First-principles data

Compound, Space group, System, Functional, Remark, Result
Tl2KCsSe4, "I422, No. 97", I422 order with 33% unlike pairs, PET-MAD-S 1.6+D3(BJ) (machine-learned potential), -, ΔE relative to the I422 ordered structure (100% unlike pairs) -5.702 meV atom⁻¹
CoMn2Ge, "P4/mmm, No. 123", "+3% biaxial strain in the (001) plane, other dimensions held", PBEsol, -, N(E) within ~0.2 eV of EF 0.892 states/eV per atom; average Fermi velocity 2.040 10⁵ m/s; near-EF spin polarization -20.67 %; maximum atom-resolved spin moment 2.334 μB; μ_orb of the most magnetic element 0.022 μB; energy relative to the unstrained structure 26.39 meV atom⁻¹
BaTiTe3, P3m1, -, PBEsol, -, computed bandgap 0.23 eV
ZnK2Cl2Br2, "I4/mmm, No. 139", -, PET-OMat-S (machine-learned potential), without LO-TO splitting, highest Γ-point phonon frequency 190 cm⁻¹
C8H10O4, "P21, No. 4", -, r2SCAN-L, -, computed bandgap 4.98 eV
MoPt2-type Ni2V, -, +3.6% biaxial strain in the (001) plane, r²SCAN, -, maximum distance from Ni to its first-shell neighbors 2.593 Å; (001) out-of-plane strain -2.332 %
CuRu4Ta3, "Pmmm, No. 47", +2% uniaxial strain along [001], r²SCAN, -, maximum distance from Ta to its first-shell neighbors 3.222 Å; mean transverse strain ε_trans -0.597 %
Ta4Ni, I4/m, -, PBEsol, -, mean atomic volume 16.4 Å3/atom